Calculated properties

HgIn4As4Se (R3m); HSE06; calculated E$_{gap}$ 0.27 eV
YCu$_{5}$Te (P4/mmm); r2SCAN+SOC; density of states within about 0.2 eV of the Fermi energy 0.434 states/eV per atom
CdIn$_{2}$SnO$_{6}$ (R3), uniaxially strained by +1.5% along [1$\bar{1}$00]; RS-DDH; calculated lowest direct band-gap energy E$_{dir}$ 3.052 eV
ZnLa$_{2}$SiO$_{6}$ (R$\bar{3}$); r2SCAN; mean atomic volume 11.3 Å³ per atom
Ti5Ni3 (P4/mmm); PBEsol; compression modulus 155 GPa
Ag3In (I4/mmm); PET-OMat-S (machine-learned potential); formation enthalpy -0.06 eV atom⁻¹
Ba$_{6}$InGaO$_{10}$ (I$\bar{4}$2m), +3% (001) biaxial strain; PBEsol; frequency of the lowest Γ-point optical mode (negative values denote imaginary frequencies) -79.13 1/cm
MgSeO$_{4}$ (Pmn2$_{1}$); MN12-L; conduction-band effective mass 0.46 m_e